{"compound": "BaSrMg4", "space_group": "F-43m", "system": "neutral Sr_i, 24-atom cell, from the pure elements", "method": "DFT-r2SCAN", "E_f [eV]": 2.36}
{"compound": "CrPd5P", "space_group": "P4/mmm", "system": "neutral V_P, 28-atom cell, from the pure elements", "method": "DFT (LDA)", "E_f [eV]": 3.23}
{"compound": "Mo2Ir3B5", "space_group": "Imm2", "system": "neutral C_i, 50-atom cell, from the pure elements", "method": "r²SCAN+SOC", "remark": "doubtful: it includes the strain energy of another functional's geometry", "E_f [eV]": 3.49}
{"compound": "Ca5InSi2", "space_group": "Fmmm", "system": "neutral N_i, 32-atom cell, from the pure elements", "method": "PET-OMat-S (machine-learned potential)", "E_f [eV]": -1.07}
{"compound": "TiSi4C5", "space_group": "I-4", "system": "neutral V_Ti, 40-atom cell, from the pure elements", "method": "DFT-PBEsol", "remark": "doubtful", "E_f [eV]": 7.15}
{"compound": "Cs2PdI2Cl4", "space_group": "I4/mmm", "system": "neutral I_Cl, 36-atom cell, from the pure elements", "method": "mBEEF", "remark": "doubtful: it includes the strain energy of another functional's geometry", "E_f [eV]": 1.01}
{"compound": "Y3Pt2Zn9", "space_group": "C2/m", "system": "neutral V_Zn (8-fold site), 28-atom cell, from the pure elements", "method": "MACE-MPA-0 (machine-learned potential)", "E_f [eV]": 0.90}
{"compound": "BiInSb6Te12", "space_group": "P1", "system": "neutral V_Te (site 1 of 12), 40-atom cell, from the pure elements", "method": "r²SCAN+D3(BJ)", "E_f [eV]": 1.70}